| formula | space group | case | functional | mean Bader charge per atom for 2 Te atoms lying 6.0 Å from the defect center [e] | mean Bader charge per atom for 3 Te atoms lying 6.1 Å from the defect center [e] | Q_Te (Bader, single atom at r = 6.9 Å from the defect centre) [e] | Q_Te (Bader, single atom at r = 7.0 Å from the defect centre) [e] |
|---|---|---|---|---|---|---|---|
| zinc-blende cadmium telluride | No. 216 | Cl substituting for Te next to P substituting for Te, in the q = 0 charge state | r2SCAN meta-GGA | -0.59 | -0.60 | -0.59 | -0.60 |